Simulation summary

vacant Si site near the interface between a pseudomorphic Si0.75Ge0.25 layer and its Si(001) substrate, depth in Si0.75Ge0.25 = 7.6 Å relative to interface 1, first-shell neighbours 1×Ge, 3×Si
functional: HSE06
remark: one site in one model; this method missed its lab check
vertical charge transition level above the Si0.75Ge0.25 VBM (charge 0 → -1): 0.72 eV
E_relax after vertical transition (0 → -1): 0.15 eV
vertical charge transition level above the Si0.75Ge0.25 VBM (charge -1 → 0): 0.38 eV
E_relax after vertical transition (-1 → 0): 0.19 eV
ΔQ between the relaxed geometries of charge states 0 and -1: 3.3 amu^½ Å